Calculated properties

Formula  Space group  System  Functional  Remark  Result
bare Co(0001) slab  -  reaction HfCp(OMe)3 → C8H13HfO3* + H* (by C-H scission; HfCp(OMe)3 = (cyclopentadienyl)trimethoxohafnium), 0.84 nm² supercell  r2SCAN+rVV10  crowded by its periodic images  C-H distance at the transition state (a bond that the reaction breaks) 1.60 Å; lower bound on the transition state's imaginary frequency 829 cm-1; zero-point correction to the transition-state energy (relative to the separated reactants) -0.17 eV
m-HfO2 (001) slab in vacuum (P21/c, 6 cation layers)  -  under -3% biaxial strain, clean surfaces  one-shot HSE06 on r2SCAN+rVV10 orbitals and geometries  not checked against measurements  surface energy (mean of both faces, relative to the equally strained crystal) 1.5 J/m²; energy relative to the bulk monoclinic (P21/c) phase without strain 464.9 meV per cation; energy of the equally strained crystal that it was cut from relative to the bulk monoclinic (P21/c) phase without strain 88.6 meV per cation
bare Ru(0001) slab  -  tricarbonyl(1,3-cyclohexadiene)ruthenium adsorbed on a full inhibitor layer of butanethiol (bound by BuSH → C4H9S* + ½ H2; 5.7 per nm²), less one molecule per cell,, 1.57 nm² supercell  r2SCAN+rVV10  not checked against measurements  molecular adsorption energy (negative if bound) -0.49 eV
amorphous SiO2 with 4.1 OH per nm²  -  reaction [C6H4N3]* + MoO2Cl2 → Cl* + [C6H4N3]MoO2Cl at a full inhibitor layer of benzotriazole (bound by benzotriazole + OH* → C6H4N3* + H2O; 2.1 per nm²), 1.45 nm² cell, gas at 10 Pa  transition-state theory on optB88-vdW//r2SCAN+rVV10  not checked against measurements; an unconfirmed saddle; one patch of a glass that a learned potential made; the slab has a lower form; with estimated vibrations  log10 of the net rate per site in s⁻¹, ignoring competing reactions (250 °C) -2.6; log10 of the net rate per site in s⁻¹, ignoring competing reactions (400 °C) -1.8; log10 of the net rate per site in s⁻¹, ignoring competing reactions (550 °C) -1.5
amorphous indium zinc oxide with an atomic In:Zn ratio of 1:5  -  Zn atom (with a share of the trapped electrons; neighbours O at 2.04, 2.05 and 2.08 Å; nearest metal Zn at 2.70 Å; 1.51 Å from the defect) at an O vacancy (charge 0; the missing O was bonded to 4 Zn; nearest metals Zn at 1.5 Å, Zn at 1.8 Å, Zn at 2.0 Å, Zn at 2.4 Å and Zn at 3.2 Å)  LAK ΔSCF on r2SCAN geometries  not checked against measurements; a learned potential made the glass  core-level Zn 2p binding-energy shift (relative to its element's mean in the defect-free film) 0.08 eV
reaction SiCH3* + H* → CH4* + Si* on Si-terminated hexagonal MoSi2(10-11)  -  -  rev-vdW-DF2  not checked against measurements  reaction energy (each species adsorbed separately) 0.43 eV
Mo_1 on Ir(111)  -  unreacted adsorbed state  DFT (PBEsol)  the same calculation in r2SCAN+rVV10 missed its lab check  binding energy against the free atom (positive if bound) 5.84 eV
InGaZnO4 in the amorphous state  -  Ga atom (bonded to 4 O; 3.05 Å from the defect) at an O vacancy (charge 0; the missing O was bonded to 1 In, 1 Ga and 1 Zn; nearest metals Zn at 1.7 Å, Ga at 1.7 Å, In at 2.5 Å, Ga at 2.6 Å and In at 2.9 Å)  r2SCAN meta-GGA  not checked against measurements; a learned potential made the glass; includes a lasting rearrangement of the glass; with the core hole its sign may differ  initial-state Ga 1s binding-energy shift (relative to its element's mean in the defect-free film) 0.33 eV; initial-state Ga 1s binding-energy shift (relative to the same atom without the defect) 0.24 eV
gaseous GeMeI3  -  name: triiodo(methyl)germane  ωB97M-V//ωB97X-D3(BJ)  -  change in the cation's energy on relaxing from the neutral's geometry (the cation is rearranged) -0.59 eV; change in the anion's energy on relaxing from the neutral's geometry -1.08 eV
TaN  P-6m2  free-standing 0.72 nm thick (0001) film, 5 atomic layers, both faces Ta-terminated, with 6.7 Cl atoms/nm² adsorbed in an ordered layer on the top face  r2SCAN meta-GGA  this method missed its lab check on elements' work functions  work function (mean of the top and bottom faces) 4.69 eV
SiBr3Cl adsorbed on the Si-terminated TiSi(210) surface (b < c < a)  -  -  optB88-vdW//rev-vdW-DF2  the same calculation in rev-vdW-DF2 missed its lab check on binding energies  harmonic free energy of adsorption at 10 Pa (200 °C) 0.45 eV; harmonic free energy of adsorption at 10 Pa (300 °C) 0.71 eV; harmonic free energy of adsorption at 10 Pa (400 °C) 0.97 eV
amorphous In-Ga-Zn oxide (In:Ga:Zn = 1:2:1)  -  20 O atoms (those within 4 Å of the defect) at an O vacancy holding two H (charge 0; as two H on metals; the missing O was bonded to 1 Ga and 3 Zn; nearest metals Zn at 1.7 Å, Zn at 1.9 Å, Zn at 1.9 Å, Ga at 2.4 Å and In at 3.5 Å)  r2SCAN meta-GGA  not checked against measurements; a learned potential made the glass; includes a lasting rearrangement of the glass  mean initial-state O 1s binding-energy shift (relative to the same atoms without the defect) 0.08 eV
wurtzite ZnO  P63mc  Se on O's site  r2SCAN meta-GGA  -  distance from the Se atom to its nearest neighbour, O (charge +2) 1.93 Å; displacement of the Se atom from the lattice site (charge +2) 0.47 Å; distance from the Se atom to its nearest neighbour, Zn (charge 0) 2.30 Å; displacement of the Se atom from the lattice site (charge 0) 0.06 Å
the gas-phase dissociative electron attachment e⁻ + InCl2 → InCl + Cl⁻  -  -  CCSD(T)//ωB97X-D3(BJ)  not checked against measurements  thermochemical threshold energy at 0 K -1.76 eV
dissociative electron capture by gaseous CH3CHFCH3 to give CH3CFCH3 + H⁻  -  parent molecule: 2-fluoropropane  CCSD(T)//ωB97X-D3(BJ)  not checked against measurements  thermochemical threshold energy at 0 K 3.44 eV
the CsCl-type NiAl(110) / C11b MoSi2(110) junction  -  listed from the bottom up, matched at 8:5 surface cells, strained by up to 1.7%, each crystal's close-packed rows turned from the last one's by 24°  RPBE  the same calculation in r2SCAN missed its lab check; an idealized interface  work of adhesion (between the lower NiAl and the upper MoSi2) 2.51 J/m²